First-principles data

Task: estimate the DFT-r2SCAN result for O diffusion along the coincidence interface of Ru(0001) with O-terminated α-quartz SiO2(0001) (surface cell ratio 13:4, misorientation 13.9°, ε1 = -0.9% and ε2 = -0.9% in SiO2) (remark: this method missed its lab check; an idealized interface; some host atoms leave their sites in the lowest form).
Answer: segregation energy from its most stable site in bulk Ru (negative if bound) -3.42 eV

Q: What does DFT-PBEsol give for grain-boundary diffusion of P along the (10-13)[1-210] symmetric tilt boundary of hcp Ru (remark: the same calculation in r2SCAN missed its lab check)?
A: The segregation energy from its most stable site in bulk Ru (negative if bound) is -1.08 eV.